## monoclinic Al2Se3 (dialuminum triselenide) (Cc), (010) surface plane, 13.4 Å film
MACE-MPA-0 (machine-learned potential) results
E_surf: 0.4 J m⁻²

## rhombohedral Al5AsN2P2(11-20) (R3m), 5.4 Å film
RPBE results
remark: doubtful: it includes the strain energy of another functional's geometry
E_surf: 0.5 J m⁻²

## NiAs-type chromium monoantimonide
DFT (PBE) results
unit-cell parameter a: 4.016 Å
cell parameter along the c axis: 5.860 Å
mass per unit volume: 7.051 g/cm³
average nearest-neighbor distance ⟨d_NN⟩: 2.743 Å
minimum atomic pair distance r_min: 2.743 Å
experiment: a = 4.11 Å (NiAs type), density 7.11 g/cm³ (hexagonal, 298 K)

## orthorhombic HfO8TiW2(010) (Cmmm), 10.3 Å film
PET-MAD-S 1.6 (machine-learned potential) results
E_surf: 1.2 J m⁻²

## rhombohedral CdGeSe3 (R3m)
rVV10 results
unit-cell parameter a: 3.990 Å
cell parameter along the c axis: 25.82 Å
mass per unit volume: 5.905 g/cm³
average nearest-neighbor distance ⟨d_NN⟩: 2.743 Å
mean interlayer spacing ⟨d⟩: 8.607 Å

## LaScSi (I4/mmm), (100) surface, 4.3 Å film
DFT (PBE) results
average nearest-neighbor distance ⟨d_NN⟩: 2.804 Å
film thickness measured between the outermost atomic centers: 3.019 Å
minimum atomic pair distance r_min: 2.655 Å

## orthorhombic GeSi3W2(010) (Cmmm), 7.9 Å film
DFT (PBE) results
remark: doubtful: it includes the strain energy of another functional's geometry
E_surf: 2.1 J m⁻²

## tetragonal InLu2Pd2(100) (P4/mbm), 7.6 Å film
optB88-vdW results
WF: 3.1 eV

## cubic Ag3Hg(111) (Pm-3m), 9.4 Å film
DFT-LDA results
calculated band gap E_g: 0.0 eV

## MnS (R-3m)
r2SCAN0 results
calculated largest E_g near the Fermi energy: 4.069 eV
calculated ε(lowest unoccupied) − ε(highest occupied): 4.069 eV
largest local spin magnetic moment μ_spin: 4.440 μ_B
experiment: MnS (α, Fm-3m): ordered moment 5 μB (for Mn, low temperature, neutron diffraction)

## tetragonal CuO (copper monoxide) (P42/mmc), neutral hydrogen interstitial (H_i), 32-atom cell
DFT (PBEsol) results
density of states within about 0.4 eV of the Fermi energy: 0.523 states/eV per atom

## Ti2CN (I41/amd)
DFT (PBEsol) results
density of states within about 0.4 eV of the Fermi energy: 0.300 states/eV per atom

## Ga3AlAs4 (P3m1)
HSE06 hybrid DFT results
calculated largest E_g near the Fermi energy: 1.518 eV
calculated ε(lowest unoccupied) − ε(highest occupied): 1.518 eV
experiment: Ga0.75Al0.25As (alloy, F-43m): band gap 1.81 eV (film, 300 K, direct, reflectivity)

## AuLiSn, thin (10-10)-oriented layer, about 8 Å thick
DFT (PBEsol) results
WF: 4.4 eV

## GeSi2N4 (Cc)
PET-MAD-S 1.6 (machine-learned potential) results
formation energy from the elements: -0.8 eV atom⁻¹

## pyrite-type silicon diphosphide (Pa-3)
optB86b-vdW results
remark: doubtful: it includes the strain energy of another functional's geometry
formation energy from the elements: -0.2 eV atom⁻¹